Calculated properties

ReAlSi (rhenium aluminum silicide) (I4mm), (103) surface plane by r2SCAN meta-GGA (remark: may be polar) => surface energy γ 2.69 J/m2
Zr5In7Al5Sn3 intermetallic (F222), (051) surface plane by DFT-LDA => surface energy γ 1.25 J/m2
La7Nb intermetallic (Fm-3m), (110) surface plane by DFT-LDA => surface energy γ 0.74 J/m2
CuAlGe2N4 (Pc), (010) surface by r2SCAN meta-GGA => surface energy γ 1.75 J/m2
MnFe6Co4Al intermetallic (P4/nmm), (100) surface plane by r2SCAN meta-GGA => surface energy γ 2.57 J/m2
LaNiZn intermetallic (P-62m), (10-12) surface plane, no spin by r2SCAN meta-GGA => surface energy γ 1.00 J/m2
Y8AgIn7O24 (yttrium silver indium oxide) (P-1), (2-10) surface plane by r2SCAN meta-GGA => surface energy γ 1.21 J/m2
Li7CuHf4O12 (lithium copper hafnium oxide) (P2), (131) surface plane by r2SCAN meta-GGA => surface energy γ 0.93 J/m2
CuZn23O24 (copper zinc oxide) (C2/m), (010) surface plane by r2SCAN meta-GGA => surface energy γ 0.82 J/m2
(10-14) Li3Ta8Ir8Ga3Sn5 surface (R3m) by r2SCAN meta-GGA (remark: may be polar) => surface energy γ 2.26 J/m2
Cs8Na4La4H8OF14 (Pmm2), (100) surface by r2SCAN meta-GGA => surface energy γ 0.26 J/m2
Cs2(SH)(SeH) (P42/m), (211) surface plane by r2SCAN+rVV10 => surface energy γ 0.26 J/m2
SrMnGe (strontium manganese germanide) (P4/nmm), (001) surface plane by r2SCAN meta-GGA => surface energy γ 0.37 J/m2
Ba4Sb2Te (Pbam), (101) surface by r2SCAN+rVV10 (remark: perhaps lowered by a distortion) => surface energy γ 0.47 J/m2
Zn3CoSe4 (zinc cobalt selenide) (I-42m), (001) surface plane by r2SCAN meta-GGA => surface energy γ 0.61 J/m2
(120) Zn8FeGa3O9N3 surface (P1) by r2SCAN meta-GGA => surface energy γ 1.23 J/m2
MgPdTeO6 (P-31c), (0001) surface by r2SCAN meta-GGA (remark: may be polar) => surface energy γ 1.49 J/m2
Y2BeTe4 (yttrium beryllium telluride) (Pnma), (001) surface plane by r2SCAN+rVV10 => surface energy γ 0.53 J/m2
LaSnGe (Cmcm), (111) surface by r2SCAN meta-GGA => surface energy γ 0.60 J/m2
(11-26) LuAg3Sb2S6 surface (R3) by r2SCAN+rVV10 => surface energy γ 0.41 J/m2
(110) chalcopyrite silver aluminum ditelluride surface by r2SCAN meta-GGA => surface energy γ 0.32 J/m2
(001) Bi4Cu4O4S5 surface (I4/mmm) by r2SCAN+rVV10 => surface energy γ 0.23 J/m2
Li3LaSb2 (lithium lanthanum antimonide) (P-3m1), (01-12) surface plane by r2SCAN meta-GGA => surface energy γ 0.59 J/m2
(001) Ti3WGe4Sb4 surface (P4mm) by r2SCAN meta-GGA => surface energy γ 0.85 J/m2